Computed values

Formula	Symmetry	Case	Theory	Remark	c-axis lattice thermal conductivity at 300 K [W/m-K]	expt.
CaSiTeO6	#149	-	PBEsol	doubtful	5.290	-
AlSCl	R3m	-	rev-vdW-DF2	doubtful: two programs disagree under rev-vdW-DF2	1.526	-
LuGe2TaO8	#82	-	PBEsol	doubtful: two programs disagree under PBEsol	5.404	-
CuAu-ordered Al0.5Ga0.5N	-	1:1 superlattice	PBEsol	doubtful: two programs disagree under PBEsol	105.7	-
Be4Zn4S5Se3	P3m1	-	r2SCAN	doubtful	9.658	-
CdI2-type hafnium(IV) selenide	-	-2.4% isotropic strain within the (0001) plane	rVV10	doubtful	1.759	-
CuAu-ordered GaAlAs2	P-4m2	at 2 GPa	r2SCAN	doubtful: two programs disagree under PBEsol	44.49	Al0.5Ga0.5As (alloy, F-43m) at ambient pressure: thermal conductivity 11 W/(m K) (alloy)
ordered In0.125Ga0.375Al0.5Sb	#160	-	r2SCAN	doubtful	12.95	-